{"formula": "TbSF", "sg": "P4/nmm", "xc": "DFT-HSE06", "remark": "4f levels left out", "calculated least direct gap [eV]": 2.17, "calculated band gap with spin-orbit coupling [eV]": 2.09}
{"formula": "rutile GeO2", "sg": "P4_2/mnm", "xc": "DFT-HSE06", "calculated least direct gap [eV]": 3.65, "experiment": "optical gap = 5.35 eV (rutile, direct-allowed transition)"}
{"formula": "BiInTe", "sg": "Pnma", "xc": "DFT-HSE06", "calculated least direct gap [eV]": 0.96}
{"formula": "AgCdAlTe3", "sg": "Cm", "xc": "DFT-HSE06", "calculated least direct gap [eV]": 1.29}
{"formula": "NaAsTe2", "sg": "R-3m", "xc": "DFT-HSE06", "calculated least direct gap [eV]": 1.54}
{"formula": "LiGdO2", "sg": "Pnma", "xc": "DFT-HSE06", "calculated least direct gap [eV]": 5.98, "calculated band gap with spin-orbit coupling [eV]": 5.93}
{"formula": "Ca2Ni3O8", "sg": "C2/m", "xc": "DFT-HSE06", "calculated least direct gap [eV]": 2.72}
{"formula": "La3AgGeS7", "sg": "P6_3", "xc": "DFT-HSE06", "calculated least direct gap [eV]": 3.01, "calculated band gap with spin-orbit coupling [eV]": 2.79, "experiment": "band gap = 2.5 eV (hexagonal)"}
{"formula": "monoclinic Na3AlF6", "xc": "DFT-HSE06", "calculated least direct gap [eV]": 9.61}
{"formula": "LiZn2F5", "sg": "Cmcm", "xc": "DFT-HSE06", "calculated least direct gap [eV]": 6.92}
{"formula": "GeO", "sg": "P2_12_12_1", "xc": "DFT-HSE06", "calculated least direct gap [eV]": 1.68, "density [g/cm³]": 4.67, "energy above competing phases [meV/atom]": 177}
{"formula": "Zn3GaAlO6", "sg": "R3m", "xc": "DFT-HSE06", "calculated least direct gap [eV]": 3.08, "calculated band gap with spin-orbit coupling [eV]": 3.07}
{"formula": "rutile FeF2", "xc": "DFT-HSE06", "calculated least direct gap [eV]": 3.86}
{"formula": "α-Sr3(PO4)2", "sg": "R-3m", "xc": "DFT-HSE06", "calculated least direct gap [eV]": 7.61, "calculated band gap with spin-orbit coupling [eV]": 7.43}
{"formula": "Ga2AlSb3", "sg": "I-4m2", "xc": "DFT-HSE06", "calculated least direct gap [eV]": 1.18}
{"formula": "GaSiTe3", "sg": "P-31m", "xc": "HSE06+D3", "calculated least direct gap [eV]": 0.67, "calculated band gap with spin-orbit coupling [eV]": 0.13, "density [g/cm³]": 5.88, "energy above competing phases [meV/atom]": 23}
{"formula": "Te2SeO7", "sg": "Pmn2_1", "xc": "HSEsol", "calculated least direct gap [eV]": 4.62, "density [g/cm³]": 4.82, "energy above competing phases [meV/atom]": 15, "experiment": "density = 4.82 g/cm³ (directly measured density, not X-ray)"}
{"formula": "Gd2Si2O7", "sg": "P-1", "xc": "DFT-HSE06", "calculated least direct gap [eV]": 6.50, "calculated band gap with spin-orbit coupling [eV]": 6.25}
{"formula": "In2Ga4O9", "sg": "P-3c1", "xc": "DFT-HSE06", "calculated least direct gap [eV]": 3.78}
{"formula": "SrC2O2N2", "sg": "Cc", "xc": "DFT-HSE06", "calculated least direct gap [eV]": 5.49, "calculated band gap with spin-orbit coupling [eV]": 5.45}
{"formula": "N2S3O", "sg": "Cc", "xc": "DFT-HSE06", "calculated least direct gap [eV]": 3.08}
{"formula": "Cs2TeOF4", "sg": "Cmcm", "xc": "DFT-HSE06", "calculated least direct gap [eV]": 6.74}
{"formula": "NaLiGa2Si4O12", "sg": "C2", "xc": "DFT-HSE06", "calculated least direct gap [eV]": 6.58, "calculated band gap with spin-orbit coupling [eV]": 6.44, "density [g/cm³]": 3.79, "energy above competing phases [meV/atom]": 29}
{"formula": "AgCu2SbS4", "sg": "I-42m", "xc": "DFT-HSE06", "calculated least direct gap [eV]": 0.70}
{"formula": "dimorphite (As4S3)", "sg": "Pnma", "xc": "DFT-HSE06", "calculated least direct gap [eV]": 2.76}
{"formula": "Hf2ZrGeO8", "sg": "I-42m", "xc": "DFT-r2SCAN", "calculated least direct gap [eV]": 4.87}
{"formula": "B4C", "sg": "Cm", "xc": "DFT-HSE06", "calculated least direct gap [eV]": 4.14, "experiment": "B4C (R-3m): band gap = 2.09 eV (optical measurements)"}
{"formula": "Ti2SnO6", "sg": "Pbcn", "xc": "DFT-r2SCAN", "calculated least direct gap [eV]": 3.24}
{"formula": "Ga2Si2O7", "sg": "P21/c", "xc": "DFT-r2SCAN", "calculated least direct gap [eV]": 4.66}
{"formula": "CsCuAu2S2", "sg": "C2/m", "xc": "DFT-HSE06", "calculated least direct gap [eV]": 2.91, "calculated band gap with spin-orbit coupling [eV]": 2.31, "density [g/cm³]": 5.75, "energy above competing phases [meV/atom]": -6}
{"formula": "PbZrO4", "sg": "I4_1/a", "xc": "DFT-HSE06", "calculated least direct gap [eV]": 3.00}
{"formula": "RbSm2CuS4", "sg": "Cmcm", "xc": "DFT-HSE06", "remark": "4f levels left out", "calculated least direct gap [eV]": 2.05}